Calculated properties

r²SCAN gives ZnNi3CoO4(PO4) in Cm a max. atomic moment of 2.63 Bohr magnetons, a volume magnetization μ0M of 0.17 T and an energy by which FM order is favored over the best competing order of -169 meV per magnetic atom.

rev-vdW-DF2 gives Cs2GaSbBr6 in R-3 an E_f of -1.17 eV/atom.